Simulation summary

[DFT (r2SCAN)] CoNiAg (space group No. 107): density = 9.625 g/cm³, mean distance to the nearest neighbour = 2.476 Å, lattice constant a = 2.660 Å, lattice constant c = 11.00 Å, mean distance from the Ag site to its 12 nearest neighbours = 2.725 Å
[DFT-PBEsol] hcp Zn (space group No. 194): density = 7.792 g/cm³, mean distance to the nearest neighbour = 2.679 Å; vs observed: density = 7.14 g/cm³ (hcp, 293 K)